copper at the Σ11 [1-10](332) symmetrical tilt grain boundary in body-centered cubic molybdenum, 1.07 solute atoms per nm² / DFT (r2SCAN) (remark: this method missed its lab check) / impurity segregation energy at its preferred segregation site, relative to its preferred site in bulk molybdenum (negative if bound) -1.10 eV